DFT results

crystal, space group, case, theory, remark, result
ScAl7N8, Cm, "interstitial Mn, an ordered alloy", DFT-r2SCAN, a lower state may be missing, μ_Mn in the PAW sphere at defect charge state q = +3 1.78 μ_B; μ_Mn in the PAW sphere at defect charge state q = +2 0.94 μ_B; μ_Mn in the PAW sphere at defect charge state q = -1 2.50 μ_B
GeAsSe, "Pnna, #52", point defect Mn_i, r2SCAN+rVV10, a lower state may be missing, μ_Mn in the PAW sphere at defect charge state q = +1 4.12 μ_B; μ_Mn in the PAW sphere at defect charge state q = 0 4.32 μ_B; μ_Mn in the PAW sphere at defect charge state q = -1 4.08 μ_B; μ_Mn in the PAW sphere at defect charge state q = -3 4.10 μ_B